r2SCAN gives B₃Ru₂ (space group P6₃/mmc) (+1.12% shear, axes [112̄0] and [0001]) a density of states within about 0.2 eV of the Fermi energy of 0.191 states/eV per atom, a total energy per atom referenced to zero strain of 0.747 meV atom⁻¹ and a shear stress component of 2.280 GPa.
PBEsol gives Ge₂Pt₇V (space group I4/mmm) a net spin moment of 0.09 μ_B/atom.
r2SCAN gives ordered Mg₁.₅Zn₀.₅AlPN₄ (space group P1) (remark: doubtful) a harmonic average of the effective mass of holes over crystal directions of 1.365 m_e.
r2SCAN gives GaSTe (space group P2₁/c) an average volume per atom of 24.8 A^3/atom.
PBEsol gives Co₇Ni₂ (space group P3̄1m) a K0 of 241 GPa.
PET-OMat-S (machine-learned potential) gives Ni2CuSn (space group Fm-3m) (+3% uniaxial strain along [110]) a total energy per atom referenced to zero strain of -0.605 meV atom⁻¹ and an applied uniaxial stress (σ > 0 for tension) of 0.338 GPa.
PBEsol predicts that B₂CoFe (space group P2₁/m) (P21/m ordering, 40% unlike pairs) has a density of states within about 0.4 eV of the Fermi energy of 0.715 states/eV per atom, a degree of spin polarisation around EF of -29.63 %, a maximum atom-resolved spin moment of 0.588 Bohr magnetons and an energy relative to the ordered Amm2 structure of 6.127 meV atom⁻¹.
PBEsol gives In₃O₈ScSr₂ (space group R3̄m) (remark: doubtful) a harmonic average of the effective mass of holes over crystal directions of 2.191 m_e.